Computed values

An In atom (bonded to 5 O at 2.09 to 2.18 Å) in underdense amorphous InGaZnO4 of density 4.75 g/cm³ (melt-quench model no. 6, without defects) was studied in HSE06 on r²SCAN geometries (remark: such values missed their lab check, which had only other elements; a learned potential made the glass), where its ¹¹⁵In C_Q equals 124 MHz.